At the DFT-HSE06 level, silver on the zinc site (Ag_Zn) in zinc-blende ZnS [#216] (in its lowest form at each charge) (remark: not checked against measurements) shows a relaxation volume in charge state 0 of 6.3 Å³, a (dE_f/dε_∥)_min over orientations, (001) biaxial strain, tension positive, q = 0 of -78 meV/%, a (dE_f/dε_∥)_max over orientations, (001) biaxial strain, tension positive, q = 0 of 2 meV/%, a strain derivative of the defect formation energy for uniaxial stress along [110] (tensile strain positive), charge state 0, minimum over defect orientations of -39 meV/% and a maximum ∂E_form/∂ε over orientations, uniaxial tension along [110] with lateral relaxation, charge state 0 of 1 meV/%.
According to DD-r2SCAN, a pair made of carbon on the oxygen site and germanium on the silicon site (C_O–Ge_Si) in alpha-quartz silica [#154] (in its lowest form at each charge) (remark: not checked against measurements) has a relaxation volume in charge state 0 of 14.4 Å³.
At the DD-r2SCAN level, a pair made of germanium on the aluminum site and zirconium on the aluminum site (Ge_Al–Zr_Al) in w-aluminum nitride (in its lowest form at each charge) (remark: not checked against measurements) shows a relaxation volume in charge state 0 of 14.9 Å³, a strain derivative of the formation energy in charge state 0 under tensile biaxial strain in the (001) plane of -266 meV/%, a strain derivative of the defect formation energy for uniaxial stress along [100] (tensile strain positive), charge state 0, minimum over defect orientations of -109 meV/% and a maximum ∂E_form/∂ε over orientations, uniaxial tension along [100] with lateral relaxation, charge state 0 of -87 meV/%.
According to DFT-r2SCAN, interstitial argon (Ar_i) in rhombohedral lanthanum aluminate [#167] (in the lowest form on its migration path) (remark: rough, as the host's stress is far from linear; a rival form or path lies close; not checked against measurements) has a relaxation volume in charge state 0 of 28.4 Å³.
According to DFT-r2SCAN, Si on B's site next to a vacancy of B in cubic BAs [F-43m] (in its lowest form at each charge) (remark: not checked against measurements) has a relaxation volume at charge -2, Fermi level at the top of the valence band of 11.4 Å³, a ΔV_rel (q = -2, EF = EC) of 13.7 Å³, a lowest (most negative or least positive) strain derivative of the formation energy among defect orientations, (001) biaxial tension, charge state -2, Fermi level at the valence band maximum of -157 meV/%, a maximum dE_f/dε over defect orientations for biaxial tensile strain in the (001) plane, q = -2, EF at the VBM of -147 meV/%, a lowest slope of formation energy vs. tensile strain among defect orientations, uniaxial stress along [110], charge -2, Fermi level at the valence band maximum of -85 meV/% and a formation energy change per unit tensile strain under [110] uniaxial stress, highest value over orientations, q = -2, EF at the valence band maximum of -62 meV/%.
At the DD-r2SCAN level, a pair made of lanthanum on the zirconium site and nitrogen on the oxygen site (La_Zr–N_O) in baddeleyite (zirconia) (in its lowest form at each charge) (remark: not checked against measurements) shows a relaxation volume at charge +1, Fermi level at the top of the valence band of 16.9 Å³ and a ΔV_rel (q = +1, EF = EC) of 17.2 Å³.
According to DFT-r2SCAN, a pair made of cadmium on the indium site and a phosphorus-on-indium antisite (Cd_In–P_In) in zinc-blende indium phosphide (in its lowest form at each charge) has a relaxation volume at charge -1, Fermi level at the top of the valence band of -12.6 Å³, a ΔV_rel (q = -1, EF = EC) of -26.3 Å³, a lowest (most negative or least positive) strain derivative of the formation energy among defect orientations, (001) biaxial tension, charge state -1, Fermi level at the valence band maximum of 45 meV/%, a maximum dE_f/dε over defect orientations for biaxial tensile strain in the (001) plane, q = -1, EF at the VBM of 51 meV/%, a lowest slope of formation energy vs. tensile strain among defect orientations, uniaxial stress along [110], charge -1, Fermi level at the valence band maximum of -9 meV/% and a formation energy change per unit tensile strain under [110] uniaxial stress, highest value over orientations, q = -1, EF at the valence band maximum of 58 meV/%.
At the DFT-r2SCAN level, F trapped at a vacancy of C in W2C [P-31m] (the lowest of the inequivalent C sites, F next to 6 W and 1 C) (remark: rough, from a coarse k-mesh) shows a relaxation volume of 4.6 Å³.